Relaxed structures from a DFT study of interstitial O near the interface of amorphous HfO2 on amorphous In2O3

They can include metastable forms and reference structures, such as a clean host or a free molecule. Learned potentials proposed many of the starting structures, and made any amorphous part.

A periodic cell (Hf40In52O159, charge +1, net moment 1 μB), relaxed in r2SCAN:
251
Lattice="11 0 0 0 11 0 0 0 26.2338" pbc="T T T"
O 10.895 9.496 0.01
Hf 7.728 8.153 0.224
O 5.857 9.48 0.234
Hf 5.548 5.516 0.323
O 9.536 7.161 0.272
O 10.996 4.583 0.413
O 3.869 6.491 0.537
In 9.849 0.238 0.63
O 1.085 0.837 0.557
In 1.797 5.718 0.628
O 7.747 0.871 0.738
O 2.731 3.694 0.988
O 2.813 9.687 1.113
In 5.743 0.355 1.376
In 0.778 2.914 1.405
In 4.346 8.318 1.445
O 3.795 1.282 1.58
O 6.487 7.221 1.65
O 8.675 9.35 1.672
O 9.922 1.991 1.874
In 10.722 8.347 1.915
In 7.945 2.869 2.037
O 5.569 4.631 2.092
O 1.508 7.282 2.107
In 2.14 0.158 2.45
O 6.108 2.034 2.623
In 4.192 3.08 2.691
O 1.027 4.777 2.885
O 8.249 4.721 3.042
O 0.203 10.207 3.073
O 5.627 10.156 3.191
O 1.388 1.963 3.279
In 7.49 9.169 3.336
O 4.261 7.493 3.41
In 6.487 5.943 3.452
In 10.156 5.345 3.604
O 10.007 7.463 3.739
In 2.363 6.449 3.803
In 10.303 1.415 3.897
O 8.262 1.974 4.066
O 3.502 4.513 4.177
In 6.343 0.943 4.541
O 7.146 7.574 4.513
O 2.689 10.551 4.485
O 4.35 1.993 4.63
O 10.432 3.419 4.73
In 1.574 3.61 4.657
In 4.236 9.037 4.858
O 7.889 10.421 4.938
In 0.803 9.594 5.049
O 2.24 8.046 5.298
O 6.41 5.002 5.405
In 8.304 3.576 5.471
O 1.269 5.587 5.566
O 10.715 0.465 5.686
O 9.232 5.486 5.667
In 8.948 7.514 5.655
In 4.796 3.705 5.806
In 3.207 0.863 6.112
O 5.112 10.676 6.136
O 6.697 2.383 6.185
O 1.836 2.546 6.43
O 10.363 8.882 6.471
O 4.618 7.894 6.641
In 8.997 10.55 6.653
In 10.753 4.934 7.013
In 2.622 6.712 6.999
In 6.018 6.318 7.128
O 4.179 5.176 7.247
O 7.572 7.877 7.196
O 4.218 2.318 7.448
O 9.635 3.089 7.4
In 0.333 1.572 7.521
O 1.885 10.858 7.559
In 6.014 1.341 7.825
In 5.747 9.304 7.854
O 1.565 4.993 8.13
O 7.418 10.751 8.074
O 10.065 6.445 8.318
O 10.138 0.081 8.392
In 2.964 3.577 8.529
O 7.272 5.138 8.585
O 1.685 7.662 8.583
In 0.351 9.227 8.565
O 4.721 10.92 8.957
In 8.245 7.145 9.1
O 5.929 7.625 9.118
In 8.691 3.484 9.305
O 1.522 2.113 9.351
In 2.666 0.27 9.545
O 6.63 2.378 9.553
In 0.694 6.03 9.712
O 9.534 8.843 9.692
O 10.455 4.311 9.962
In 8.643 10.803 9.984
O 4.036 4.107 10.203
In 6.018 4.474 10.156
O 1.347 9.932 10.409
O 9.311 1.799 10.604
In 5.604 0.824 10.78
O 6.668 10.008 10.851
In 0.36 2.829 11.072
O 7.87 7.288 11.21
In 5.637 7.989 11.154
O 3.626 0.997 11.29
O 7.811 4.273 11.282
O 3.528 7.416 11.283
O 0.391 7.126 11.444
O 1.649 4.736 11.5
O 5.69 5.876 11.74
In 9.636 8.267 11.796
In 3.619 5.389 11.942
In 1.933 8.575 11.87
O 8.993 10.297 12.064
In 8.282 2.596 12.385
O 6.668 1.271 12.48
O 1.054 1.672 12.768
O 10.209 3.667 12.838
In 7.594 5.83 12.778
In 3.122 2.153 12.922
In 0.197 5.495 12.917
O 4.406 3.701 13.137
In 7.091 10.31 13.135
O 5.717 8.735 13.155
O 0.162 8.999 13.287
O 9.426 6.764 13.424
In 10.243 10.823 13.621
O 2.999 8.939 13.652
O 9.253 1.61 13.999
O 7.217 3.632 14.179
O 1.488 4.083 14.246
O 3.951 6.072 14.196
O 3.707 0.998 14.548
Hf 0.15 2.663 14.538
O 6.569 6.188 14.613
O 8.771 9.399 14.628
O 0.768 6.533 14.687
Hf 4.513 8.043 14.713
Hf 5.341 4.359 14.823
In 2.251 10.476 14.783
O 6.928 0.406 15.118
O 0.519 0.559 15.142
Hf 10.328 7.91 15.078
Hf 2.357 5.519 15.518
Hf 7.943 2.261 15.575
O 9.705 3.636 15.639
O 6.431 8.702 15.642
O 1.03 8.907 15.79
O 3.568 3.889 15.934
O 3.788 9.808 16.092
Hf 4.931 0.655 16.183
O 5.901 2.615 16.237
O 9.215 6.487 16.244
O 3.121 7.268 16.251
Hf 7.133 6.795 16.522
Hf 8.106 10.14 16.482
O 9.196 0.859 16.55
O 0.945 2.491 16.568
O 5.515 8.071 16.626
O 5.71 5.298 16.745
O 10.076 9.247 16.833
Hf 9.426 4.709 17.289
Hf 0.132 0.87 17.414
O 1.715 5.086 17.382
O 6.277 10.742 17.449
O 8.067 3.208 17.468
Hf 2.308 8.599 17.462
O 3.662 1.192 17.612
Hf 2.592 3.171 17.661
O 7.866 8.394 17.718
O 1.484 10.447 17.905
Hf 6.275 3.947 18.033
O 7.678 5.605 18.243
O 0.703 7.536 18.172
O 4.426 3.43 18.57
O 10.626 4.473 18.807
Hf 9.971 8.618 18.849
O 8.538 10.393 18.767
O 10.101 1.602 19.037
O 1.522 1.724 18.95
Hf 6.604 9.692 19.107
O 3.229 9.09 19.217
Hf 2.961 0.202 19.395
Hf 1.233 5.854 19.387
O 5.898 7.867 19.441
O 3.167 6.343 19.548
O 2.167 3.936 19.647
O 9.072 7.21 19.894
O 5.013 10.765 19.889
O 6.161 4.468 20.094
Hf 0.264 2.96 20.158
Hf 7.166 6.399 20.249
O 10.513 9.915 20.269
Hf 8.976 0.601 20.423
Hf 4.124 3.67 20.544
O 7.238 1.803 20.579
Hf 4.068 7.687 20.552
O 0.514 7.442 20.666
O 3.678 1.711 20.795
O 7.242 10.238 21.025
O 0.318 4.925 21.194
O 1.949 10.756 21.202
O 9.612 2.484 21.347
O 8.471 5.127 21.288
Hf 5.67 0.774 21.55
O 5.495 6.632 21.535
Hf 7.486 3.482 21.835
Hf 0.873 9.11 21.761
Hf 9.925 6.533 21.86
O 1.123 2.478 21.996
O 3.23 4.733 21.983
O 7.828 7.576 21.995
O 5.406 2.841 22.149
O 2.804 8.059 22.063
O 9.347 0.124 22.37
O 10.031 8.528 22.652
O 4.279 10.915 22.711
Hf 2.505 1.066 22.823
Hf 8.071 9.556 22.88
Hf 1.347 4.446 23.037
O 6.495 4.777 23.197
O 0.657 6.453 23.228
Hf 10.258 1.777 23.292
Hf 6.536 6.793 23.411
O 6.805 0.314 23.481
O 8.239 2.763 23.511
Hf 4.471 4.403 23.625
O 6.177 8.827 23.609
O 0.84 0.582 23.806
O 3.023 2.825 23.812
O 1.179 9.026 23.837
O 9.209 6.28 23.899
O 10.779 3.65 24.009
O 4.61 6.43 24.016
Hf 2.651 7.304 24.04
O 2.534 5.227 24.505
Hf 5.052 10.295 24.528
Hf 10.491 7.871 24.704
O 8.587 9.008 24.797
O 3.166 0.432 24.855
O 3.549 8.917 24.914
O 9.383 1.099 25.013
Hf 7.461 1.769 25.107
In 9.419 4.747 25.329
O 6.921 6.549 25.442
O 5.004 3.888 25.516
O 5.513 1.128 25.56
O 1.294 7.359 25.62
Hf 1.808 10.098 25.567
In 3.566 2.248 25.875
O 7.877 3.574 26.177

A periodic cell (Hf40In52O159, charge +1, net moment 1 μB), relaxed in r2SCAN:
251
Lattice="11 0 0 0 11 0 0 0 26.2338" pbc="T T T"
O 10.895 9.491 0.006
Hf 7.735 8.143 0.223
O 5.86 9.468 0.248
Hf 5.583 5.486 0.335
O 9.545 7.15 0.272
O 0.011 4.584 0.405
O 3.902 6.464 0.529
In 9.856 0.235 0.636
O 1.082 0.832 0.564
In 1.822 5.708 0.582
O 7.747 0.873 0.749
O 2.738 3.684 0.991
O 2.813 9.675 1.114
In 5.742 0.343 1.384
In 0.779 2.917 1.41
In 4.344 8.299 1.43
O 3.795 1.272 1.585
O 6.508 7.197 1.652
O 8.677 9.34 1.673
O 9.921 1.994 1.884
In 10.731 8.325 1.901
In 7.939 2.859 2.044
O 5.585 4.607 2.107
O 1.517 7.251 2.086
In 2.136 0.15 2.446
O 6.106 2.017 2.639
In 4.193 3.067 2.695
O 1.015 4.753 2.893
O 8.251 4.707 3.06
O 0.203 10.191 3.055
O 5.623 10.15 3.208
O 1.384 1.953 3.285
In 7.488 9.165 3.333
O 4.266 7.484 3.403
In 6.488 5.938 3.459
In 10.157 5.342 3.613
In 2.366 6.433 3.788
O 10.034 7.464 3.751
In 10.302 1.425 3.907
O 8.259 1.97 4.082
O 3.503 4.504 4.174
O 7.158 7.568 4.511
O 2.676 10.546 4.493
In 6.337 0.935 4.558
O 4.343 1.984 4.642
In 1.578 3.601 4.658
O 10.433 3.418 4.768
In 4.23 9.035 4.85
O 7.879 10.414 4.943
In 0.784 9.572 5.021
O 2.235 8.038 5.279
O 6.401 4.996 5.412
In 8.284 3.579 5.472
O 1.269 5.584 5.559
O 10.715 0.458 5.685
O 9.217 5.485 5.664
In 8.95 7.514 5.663
In 4.791 3.695 5.813
In 3.195 0.855 6.121
O 6.688 2.374 6.206
O 5.092 10.669 6.159
O 1.835 2.546 6.436
O 10.36 8.889 6.472
O 4.604 7.891 6.639
In 8.987 10.554 6.653
In 10.748 4.921 6.99
In 2.612 6.719 6.986
In 6.005 6.317 7.132
O 4.163 5.174 7.238
O 7.558 7.876 7.191
O 9.631 3.089 7.42
In 0.321 1.58 7.517
O 4.206 2.313 7.465
O 1.873 10.873 7.595
In 6 1.344 7.858
In 5.723 9.303 7.865
O 1.551 5.005 8.123
O 7.401 10.747 8.076
O 10.058 6.454 8.276
O 10.117 0.098 8.391
In 2.959 3.599 8.527
O 7.267 5.133 8.582
O 1.69 7.691 8.577
In 0.363 9.267 8.552
O 4.707 10.921 9.002
In 8.243 7.141 9.081
O 5.919 7.624 9.123
In 8.685 3.481 9.316
O 1.502 2.146 9.352
In 2.656 0.316 9.572
O 6.627 2.361 9.59
In 0.673 6.065 9.677
O 9.538 8.849 9.67
O 10.423 4.366 9.985
In 8.615 10.801 9.978
O 4.035 4.161 10.183
In 6.021 4.473 10.163
O 1.312 9.985 10.435
O 9.326 1.79 10.627
In 5.588 0.796 10.837
O 6.685 9.992 10.863
In 0.345 2.871 11.057
O 7.889 7.278 11.191
In 5.683 7.995 11.174
O 3.604 1.066 11.316
O 7.815 4.257 11.276
O 3.569 7.451 11.347
O 0.439 7.151 11.419
O 1.669 4.712 11.492
O 5.713 5.878 11.749
In 9.658 8.267 11.753
In 3.635 5.403 11.943
In 1.952 8.608 11.853
O 9.015 10.288 12.069
In 8.266 2.588 12.402
O 6.692 1.217 12.506
O 0.977 1.623 12.734
In 7.632 5.813 12.765
O 10.208 3.678 12.85
In 0.233 5.485 12.881
In 3.07 2.188 12.977
O 4.407 3.705 13.128
O 5.771 8.726 13.202
In 7.169 10.285 13.216
In 10.502 0.034 13.273
O 9.485 6.771 13.348
O 0.146 9.049 13.279
O 2.969 9.113 13.607
O 9.254 1.597 14.004
O 7.199 3.598 14.134
O 1.504 4.037 14.243
O 3.958 6.082 14.179
O 3.671 1.039 14.591
Hf 0.097 2.69 14.611
O 6.675 6.098 14.621
O 0.828 6.56 14.597
Hf 4.424 8.106 14.649
O 8.706 9.282 14.738
Hf 5.34 4.365 14.809
In 2.208 10.522 14.886
Hf 10.351 7.954 14.962
O 6.918 0.407 15.142
O 0.469 0.582 15.106
Hf 2.369 5.534 15.521
Hf 7.924 2.301 15.584
O 9.676 3.701 15.663
O 0.99 8.896 15.841
O 3.546 3.89 15.917
O 8.975 6.467 15.942
O 5.928 8.447 15.918
O 3.772 9.821 16.112
Hf 4.926 0.666 16.193
O 5.886 2.665 16.218
O 3.198 7.279 16.254
Hf 6.936 6.919 16.492
Hf 8.131 10.214 16.486
O 9.141 0.968 16.587
O 0.906 2.464 16.589
O 5.584 5.392 16.749
O 10.068 6.833 16.934
O 10.239 9.708 16.976
Hf 9.387 4.758 17.337
Hf 0.095 0.782 17.43
O 1.719 5.106 17.382
O 6.27 10.744 17.449
O 8.015 3.259 17.485
Hf 2.361 8.622 17.472
O 3.702 1.236 17.629
O 7.953 8.418 17.603
Hf 2.561 3.164 17.653
O 1.633 10.499 17.852
Hf 6.227 4.029 18.011
O 7.65 5.673 18.213
O 0.801 7.627 18.294
O 4.398 3.476 18.561
O 10.611 4.449 18.818
Hf 9.947 8.602 18.761
O 8.493 10.397 18.786
O 1.521 1.71 18.961
O 10.106 1.558 19.06
Hf 6.586 9.703 19.106
O 3.282 9.095 19.221
O 5.906 7.838 19.302
Hf 2.975 0.216 19.395
Hf 1.234 5.848 19.407
O 2.149 3.926 19.649
O 3.179 6.306 19.579
O 9.08 7.217 19.894
O 5.03 10.787 19.891
O 6.159 4.479 20.08
Hf 0.261 2.939 20.16
Hf 7.187 6.408 20.23
O 10.519 9.861 20.224
Hf 8.97 0.585 20.435
Hf 4.115 3.681 20.536
Hf 4.075 7.683 20.535
O 7.246 1.79 20.599
O 0.544 7.376 20.74
O 3.682 1.722 20.801
O 7.229 10.219 21.041
O 0.314 4.896 21.213
O 1.953 10.752 21.197
O 8.474 5.12 21.265
O 9.607 2.473 21.358
O 5.532 6.687 21.5
Hf 5.673 0.783 21.563
Hf 0.864 9.1 21.734
Hf 7.494 3.48 21.832
Hf 9.928 6.52 21.865
O 1.119 2.461 22.006
O 3.228 4.731 21.991
O 7.845 7.574 21.999
O 2.819 8.057 22.046
O 5.412 2.847 22.149
O 9.367 0.1 22.37
O 10.04 8.518 22.655
O 4.283 10.911 22.716
Hf 2.5 1.053 22.826
Hf 8.08 9.544 22.882
Hf 1.347 4.43 23.047
O 6.493 4.786 23.176
Hf 10.26 1.768 23.297
O 0.647 6.426 23.268
Hf 6.545 6.794 23.405
O 6.811 0.318 23.491
O 8.237 2.771 23.52
Hf 4.476 4.397 23.623
O 6.189 8.826 23.621
O 0.84 0.576 23.821
O 3.023 2.817 23.815
O 1.19 9.021 23.817
O 9.2 6.269 23.901
O 10.782 3.632 24.022
O 4.609 6.431 23.97
Hf 2.66 7.304 24.016
O 2.542 5.225 24.518
Hf 5.056 10.29 24.53
Hf 10.502 7.859 24.697
O 8.596 8.996 24.799
O 3.166 0.419 24.861
O 3.56 8.905 24.911
O 9.378 1.094 25.018
Hf 7.459 1.766 25.11
In 9.422 4.738 25.33
O 6.919 6.545 25.438
O 5.014 3.877 25.512
O 5.513 1.119 25.571
O 1.32 7.388 25.619
Hf 1.809 10.075 25.561
In 3.566 2.237 25.875
O 7.866 3.583 26.189

A periodic cell (Hf40In52O159, charge +1, net moment 1 μB), relaxed in r2SCAN:
251
Lattice="11 0 0 0 11 0 0 0 26.2338" pbc="T T T"
Hf 7.725 8.153 0.194
O 5.844 9.5 0.249
Hf 5.564 5.51 0.284
O 9.532 7.185 0.277
O 10.956 4.587 0.391
In 1.794 5.686 0.527
O 3.871 6.467 0.518
O 1.049 0.858 0.571
In 9.83 0.244 0.661
O 7.717 0.901 0.759
O 2.69 3.69 0.992
O 2.775 9.689 1.121
In 5.704 0.375 1.381
In 0.726 2.924 1.403
In 4.314 8.315 1.366
O 3.757 1.295 1.588
O 6.465 7.221 1.6
O 8.66 9.384 1.637
O 9.875 2.014 1.92
In 10.724 8.337 1.863
In 7.89 2.887 2.022
O 1.486 7.219 2.044
O 5.565 4.635 2.07
In 2.095 0.172 2.446
O 6.07 2.042 2.65
In 4.177 3.1 2.67
O 0.933 4.727 2.887
O 0.183 10.181 3.035
O 8.158 4.714 3.154
O 5.581 10.195 3.211
O 1.313 1.96 3.302
In 7.468 9.258 3.287
In 6.292 6.057 3.436
O 4.28 7.476 3.37
In 10.103 5.384 3.58
In 2.349 6.443 3.733
O 9.988 7.487 3.7
In 10.243 1.498 3.962
O 8.207 2.02 4.09
O 3.474 4.544 4.133
O 7.09 7.658 4.446
O 2.646 10.584 4.498
In 6.294 0.975 4.588
O 4.299 2.036 4.643
In 1.566 3.609 4.625
In 4.213 9.068 4.809
O 10.386 3.485 4.884
O 7.867 10.462 4.931
In 0.749 9.597 5.001
O 2.216 8.063 5.197
In 8.102 3.753 5.297
O 6.293 5.104 5.392
O 1.261 5.614 5.503
In 8.866 7.591 5.573
O 10.691 0.492 5.706
O 9.162 5.569 5.663
In 4.734 3.736 5.821
In 3.178 0.893 6.128
O 5.064 10.703 6.121
O 6.645 2.469 6.217
O 1.816 2.594 6.43
O 10.314 8.901 6.443
O 4.557 7.936 6.619
In 8.96 10.589 6.659
In 10.739 4.848 6.831
In 2.583 6.746 6.899
O 4.091 5.214 7.222
In 5.937 6.364 7.196
O 7.538 7.926 7.155
O 4.179 2.358 7.487
In 0.309 1.636 7.561
O 1.858 10.941 7.606
O 9.779 3.152 7.667
In 5.678 9.4 7.829
In 6.017 1.477 7.945
O 1.469 5.03 8.087
O 7.381 10.829 8.076
O 10.088 0.135 8.403
O 1.528 7.718 8.392
In 2.917 3.66 8.531
O 9.771 5.99 8.48
In 0.39 9.416 8.522
O 7.149 5.175 8.628
O 4.698 10.965 9.002
In 8.153 7.254 9.07
O 5.896 7.72 9.075
O 1.498 2.183 9.391
In 8.998 4.002 9.441
In 0.584 6.206 9.532
In 2.694 0.387 9.593
O 9.607 8.803 9.615
O 6.45 2.338 9.767
In 8.614 10.868 9.99
O 3.953 4.32 10.171
In 6.01 4.382 10.217
O 1.381 9.985 10.365
O 10.746 4.533 10.532
O 9.354 1.923 10.606
In 5.547 0.775 10.945
O 6.668 9.992 10.852
In 5.658 8.038 11.137
In 0.351 2.641 11.179
O 3.564 7.442 11.247
O 7.908 7.366 11.174
O 7.896 4.318 11.31
O 3.575 1.154 11.362
O 0.555 7.059 11.395
O 5.757 5.922 11.673
In 9.736 8.267 11.736
In 1.978 8.622 11.813
In 3.722 5.445 11.999
O 9.069 10.288 11.983
O 1.905 4.268 12.125
In 8.299 2.581 12.429
O 6.785 1.149 12.531
In 7.615 5.938 12.748
O 0.975 1.434 12.829
In 0.1 5.445 12.773
In 3.083 2.327 13.04
O 10.27 3.578 12.982
O 4.616 3.716 13.127
O 5.794 8.662 13.201
O 0.265 8.964 13.179
In 7.244 10.219 13.246
O 9.484 6.804 13.348
O 3.097 9.191 13.464
In 10.423 10.851 13.468
O 9.289 1.524 14.032
O 3.841 6.154 14.058
O 7.287 3.436 14.21
O 1.754 3.756 14.254
O 3.728 1.055 14.591
Hf 0.133 2.555 14.622
O 6.672 5.964 14.593
O 0.771 6.3 14.629
Hf 4.358 8.079 14.564
O 9.06 9.501 14.588
In 2.266 10.519 14.792
Hf 5.497 4.229 14.855
Hf 10.497 7.953 15.09
O 6.972 0.328 15.167
O 0.509 0.505 15.229
O 7.119 8.568 15.392
Hf 2.43 5.499 15.508
Hf 7.996 2.146 15.637
O 1.242 8.793 15.635
O 9.744 3.567 15.689
O 3.637 3.881 15.941
O 3.828 9.758 16.035
O 5.84 8.216 16.054
Hf 4.973 0.598 16.185
O 9.274 6.45 16.237
O 5.946 2.559 16.279
O 3.349 7.161 16.291
Hf 7.222 6.758 16.515
Hf 8.219 10.039 16.531
O 9.248 0.813 16.622
O 0.985 2.469 16.599
O 5.769 5.279 16.755
O 10.054 9.145 16.893
Hf 9.46 4.682 17.3
Hf 2.313 8.545 17.34
Hf 0.177 0.821 17.441
O 1.767 5.056 17.367
O 6.297 10.64 17.446
O 8.099 3.175 17.503
O 3.698 1.139 17.617
Hf 2.641 3.134 17.658
O 7.807 8.309 17.834
O 1.517 10.393 17.887
Hf 6.316 3.929 18.052
O 0.747 7.468 18.12
O 7.729 5.568 18.269
O 4.463 3.392 18.577
O 10.669 4.44 18.807
O 8.557 10.345 18.797
Hf 10.011 8.569 18.86
O 1.549 1.674 18.96
O 10.124 1.57 19.064
Hf 6.623 9.637 19.112
O 3.212 9.022 19.172
Hf 2.973 0.136 19.373
Hf 1.265 5.821 19.361
O 5.855 7.82 19.414
O 2.181 3.887 19.639
O 3.208 6.233 19.592
O 9.11 7.154 19.918
O 5.002 10.703 19.9
O 6.176 4.461 20.107
Hf 0.283 2.926 20.154
Hf 7.179 6.393 20.225
O 10.547 9.901 20.267
Hf 8.982 0.582 20.426
Hf 4.13 3.665 20.536
Hf 4.058 7.659 20.517
O 7.241 1.791 20.584
O 0.535 7.43 20.618
O 3.708 1.689 20.783
O 7.235 10.234 21.04
O 0.332 4.907 21.192
O 1.975 10.734 21.209
O 8.463 5.12 21.313
O 9.615 2.474 21.36
Hf 5.657 0.763 21.52
O 5.502 6.621 21.532
Hf 0.888 9.089 21.735
Hf 7.489 3.471 21.841
Hf 9.944 6.512 21.839
O 1.131 2.454 21.999
O 3.229 4.712 21.997
O 7.823 7.587 21.98
O 2.818 8.049 22.057
O 5.408 2.838 22.155
O 9.354 0.109 22.378
O 10.042 8.509 22.634
O 4.292 10.917 22.723
Hf 2.508 1.05 22.817
Hf 8.072 9.545 22.872
Hf 1.355 4.434 23.025
O 6.499 4.762 23.22
O 0.683 6.455 23.203
Hf 10.261 1.762 23.299
Hf 6.524 6.788 23.375
O 6.817 0.311 23.513
O 8.251 2.778 23.536
Hf 4.48 4.381 23.617
O 6.185 8.819 23.638
O 0.847 0.578 23.826
O 3.018 2.814 23.815
O 1.187 9.03 23.818
O 9.235 6.274 23.891
O 10.791 3.634 24.003
O 4.607 6.411 24.017
Hf 2.657 7.303 24.018
O 2.516 5.222 24.521
Hf 5.055 10.301 24.531
Hf 10.491 7.87 24.679
O 8.603 9.01 24.786
O 3.163 0.423 24.863
O 3.549 8.907 24.931
O 9.379 1.103 25.036
Hf 7.45 1.751 25.099
In 9.392 4.707 25.276
O 6.937 6.546 25.413
O 4.978 3.874 25.521
Hf 1.79 10.095 25.545
O 5.495 1.135 25.57
O 1.291 7.377 25.599
In 3.532 2.247 25.87
O 7.836 3.595 26.184
O 10.888 9.512 26.228

A periodic cell (Hf40In52O159, charge +1, net moment 1 μB), relaxed in r2SCAN:
251
Lattice="11 0 0 0 11 0 0 0 26.2338" pbc="T T T"
O 10.891 9.51 0
Hf 5.433 5.565 0.228
Hf 7.711 8.185 0.213
O 5.857 9.523 0.224
O 9.524 7.186 0.268
O 10.945 4.596 0.436
O 3.771 6.561 0.523
In 9.827 0.243 0.615
O 1.072 0.854 0.55
O 7.731 0.889 0.736
In 1.719 5.752 0.74
O 2.7 3.724 0.957
O 2.8 9.727 1.111
In 5.726 0.393 1.361
In 0.764 2.905 1.363
In 4.334 8.361 1.458
O 3.783 1.325 1.559
O 6.433 7.33 1.671
O 8.663 9.371 1.67
O 9.913 1.995 1.859
In 10.69 8.387 1.915
In 7.944 2.882 2.009
O 5.512 4.697 2.016
O 1.482 7.361 2.162
In 2.137 0.186 2.448
O 6.097 2.083 2.611
In 4.184 3.12 2.665
O 1.034 4.839 2.876
O 8.224 4.736 3.022
O 0.182 10.251 3.082
O 5.601 10.196 3.185
O 1.383 1.996 3.259
In 7.439 9.163 3.314
In 6.456 5.96 3.405
O 4.231 7.524 3.427
In 10.135 5.36 3.581
O 9.981 7.474 3.729
In 2.348 6.488 3.837
In 10.298 1.419 3.88
O 8.258 1.985 4.053
O 3.496 4.525 4.17
In 6.343 0.962 4.525
O 7.124 7.569 4.508
O 2.672 10.573 4.492
O 4.347 1.999 4.62
In 1.566 3.63 4.646
O 10.425 3.439 4.687
In 4.222 9.058 4.878
O 7.876 10.419 4.92
In 0.789 9.614 5.046
O 2.229 8.076 5.34
In 8.3 3.595 5.449
O 6.406 5.004 5.371
O 1.281 5.596 5.584
In 8.936 7.53 5.634
O 10.713 0.494 5.691
O 9.237 5.497 5.671
In 4.798 3.709 5.791
In 3.204 0.881 6.113
O 6.703 2.388 6.184
O 5.099 10.681 6.151
O 1.834 2.571 6.434
O 10.354 8.897 6.464
In 8.994 10.565 6.636
O 4.621 7.895 6.651
In 10.759 4.962 7.029
In 2.635 6.733 7.024
In 6.034 6.316 7.103
O 4.189 5.178 7.239
O 7.574 7.876 7.191
O 4.223 2.32 7.446
O 9.661 3.102 7.399
In 0.338 1.584 7.53
O 1.889 10.88 7.593
In 6.016 1.34 7.823
In 5.755 9.302 7.861
O 7.424 10.751 8.064
O 1.579 5.036 8.154
O 10.099 6.495 8.314
O 10.142 0.084 8.39
In 2.967 3.595 8.508
O 7.289 5.137 8.565
O 1.722 7.708 8.62
In 0.364 9.251 8.585
O 4.736 10.917 8.984
In 8.264 7.149 9.09
O 5.944 7.626 9.125
In 8.708 3.47 9.301
O 1.539 2.134 9.37
In 2.677 0.28 9.574
O 6.655 2.358 9.555
In 0.704 6.083 9.733
O 9.562 8.841 9.711
O 10.454 4.36 9.94
In 8.661 10.795 9.982
In 6.034 4.459 10.131
O 4.046 4.109 10.185
O 1.345 9.972 10.498
O 9.367 1.792 10.618
In 5.649 0.78 10.8
O 6.752 9.988 10.85
In 0.39 2.912 11.062
O 7.911 7.267 11.203
In 5.701 7.974 11.164
O 3.666 0.96 11.321
O 7.834 4.245 11.251
O 3.582 7.44 11.396
O 1.652 4.761 11.504
O 0.451 7.175 11.486
O 5.714 5.844 11.723
In 9.666 8.261 11.823
In 3.639 5.361 11.93
In 1.994 8.614 11.96
O 9.089 10.299 12.076
In 8.316 2.588 12.388
O 6.733 1.226 12.482
O 1.043 1.651 12.753
O 10.242 3.682 12.836
In 7.651 5.792 12.75
In 3.163 2.048 12.981
In 0.221 5.521 12.957
O 4.399 3.644 13.137
In 10.603 0.042 13.246
O 5.811 8.733 13.156
In 7.218 10.289 13.199
O 9.464 6.776 13.424
O 0.207 9.06 13.384
O 3.076 9.033 13.744
O 9.327 1.594 13.992
O 7.249 3.642 14.13
O 3.95 6.025 14.167
O 1.482 4.098 14.274
O 6.569 6.176 14.521
O 3.703 0.918 14.624
Hf 0.155 2.679 14.605
Hf 4.609 7.966 14.621
O 0.788 6.586 14.702
O 8.638 9.249 14.685
Hf 5.349 4.387 14.782
O 0.54 0.508 15.128
O 6.961 0.453 15.103
Hf 10.338 8.018 15.104
In 2.263 10.386 15.056
Hf 2.365 5.556 15.539
Hf 7.998 2.302 15.556
O 9.714 3.688 15.638
O 3.566 3.906 15.932
O 6.087 8.431 15.881
O 1.187 8.714 15.963
Hf 5.021 0.843 16.206
O 5.93 2.724 16.189
O 9.204 6.555 16.226
O 4.056 9.876 16.167
O 3.231 7.306 16.275
Hf 7.132 6.883 16.426
Hf 8.102 10.184 16.461
O 9.191 0.908 16.558
O 0.911 2.429 16.584
O 5.685 5.415 16.69
O 10.095 9.41 16.826
Hf 9.407 4.78 17.291
O 1.631 5.072 17.339
Hf 0.119 0.747 17.41
O 8.043 3.288 17.438
O 6.35 10.91 17.44
O 3.644 1.257 17.575
Hf 2.559 3.16 17.642
O 4.062 9.515 17.59
O 7.812 8.419 17.71
Hf 2.31 8.304 17.785
O 1.526 10.317 17.856
Hf 6.255 4.061 18
O 7.647 5.673 18.233
O 0.47 7.418 18.222
O 4.412 3.494 18.536
O 10.566 4.41 18.815
Hf 9.825 8.626 18.781
O 8.463 10.391 18.769
O 1.513 1.66 18.931
O 10.103 1.513 19.034
Hf 6.489 9.7 19.039
O 2.981 6.572 19.232
Hf 2.946 0.124 19.331
Hf 1.101 5.793 19.422
O 5.783 7.859 19.448
O 2.147 3.928 19.62
O 2.895 9.056 19.67
O 9.065 7.183 19.9
O 4.958 10.753 19.864
Hf 0.247 2.884 20.144
O 6.146 4.479 20.07
Hf 7.141 6.422 20.245
O 10.493 9.825 20.221
Hf 8.924 0.574 20.404
Hf 4.118 3.595 20.519
O 7.207 1.778 20.564
Hf 3.989 7.566 20.606
O 3.654 1.669 20.77
O 0.563 7.326 20.768
O 7.176 10.201 20.99
O 0.271 4.862 21.201
O 1.858 10.813 21.237
O 9.582 2.463 21.316
O 8.425 5.131 21.29
Hf 5.64 0.738 21.533
O 5.497 6.604 21.585
Hf 0.903 9.074 21.714
Hf 7.47 3.464 21.809
O 3.25 4.783 21.882
Hf 9.893 6.527 21.874
O 1.089 2.458 21.996
O 7.818 7.595 21.975
O 5.392 2.824 22.119
O 2.816 7.929 22.172
O 9.327 0.101 22.341
O 10.044 8.521 22.639
O 4.253 10.878 22.696
Hf 2.477 1.043 22.81
Hf 8.047 9.545 22.858
Hf 1.316 4.429 23.028
O 6.497 4.737 23.205
Hf 10.237 1.754 23.275
O 0.526 6.373 23.318
O 6.779 0.289 23.448
Hf 6.627 6.745 23.443
O 8.23 2.731 23.476
Hf 4.458 4.413 23.572
O 6.186 8.783 23.648
O 0.826 0.585 23.85
O 3.007 2.843 23.751
O 1.188 9 23.836
O 9.056 6.292 23.885
O 10.761 3.626 24.016
Hf 2.678 7.292 24.141
O 4.69 6.391 24.151
O 2.56 5.221 24.426
Hf 5.059 10.289 24.517
Hf 10.482 7.873 24.695
O 3.167 0.45 24.841
O 8.585 9.017 24.782
O 9.357 1.07 24.989
O 3.552 8.933 24.954
Hf 7.45 1.775 25.091
In 9.402 4.762 25.308
O 5.508 1.139 25.533
O 4.976 3.883 25.478
O 6.938 6.534 25.501
Hf 1.792 10.132 25.545
O 1.26 7.33 25.646
In 3.553 2.272 25.84
O 7.893 3.55 26.145
